| Crystal | Symmetry | System | Method | Remark | Result | measured |
|---|---|---|---|---|---|---|
| Li2BeSi | Imm2 | - | DFT (r2SCAN) | - | incompressibility 66 GPa | - |
| MgHg4SeTe4 | Imm2 | neutral Se_Hg (site 1 of 4), 30-atom cell, chemical potentials of the pure elements | hybrid DFT (HSE06) | doubtful: it includes the strain energy of another functional's geometry | E_f 1.83 eV | - |
| FePt8 | - | (100) film, about 8 Å thick ({110} on the underlying cubic axes), with Ag for the outermost Pt | SCAN+rVV10 | - | magnetic moment per atom 0.48 μ_B/atom | - |
| La2AlSi | Pmc21 | neutral Al vacancy, 32-atom cell, from the pure elements | DFT-PBEsol | - | E_f 1.65 eV | - |
| LaYGa2Al2 | P-3m1 | (11-20) surface, d_slab = 8.6 Å | rMS-RPBEl | - | work function Φ 3.79 eV | - |
| Cu3VSSe3 | R3m | - | hybrid DFT (HSE06) | - | mean atomic volume 22.1 Å³/atom | - |
| Cu3AsSe4 | Pmn21 | neutral Cu_As, cell size N_atoms = 32 | DFT (LDA) | - | DOS near EF (about ±0.4 eV) 0.508 states/eV per atom | - |
| IrPd3Al4 | R3 | neutral V_Ir, cell size N_atoms = 32 | DFT (r2SCAN) | - | DOS near EF (about ±0.4 eV) 0.351 states/eV per atom | - |
| SrNbNO2 | I4cm | - | DFT-PBEsol | - | computed band gap 1.11 eV | SrNbNO2 (perovskite): optical gap = 1.8 eV |
| FeGeOS | P212121 | (010) surface, 7.2 Å film | rev-vdW-DF2+U | doubtful | work function Φ 4.96 eV | - |
| V3Mo2 | R-3m | (11-20) surface, d_slab = 4.2 Å | DFT (r2SCAN) | - | DOS near EF (about ±0.2 eV) 1.528 states/eV per atom | - |
| scheelite-type SrMoO4 | - | Mg_Mo, 1-in-4 replacement | DFT (r2SCAN) | - | a 5.466 Å; lattice constant c 12.07 Å; mean dopant–neighbour distance over the 4 closest atoms 1.968 Å; lattice volume change on a per-atom basis 2.476 % | - |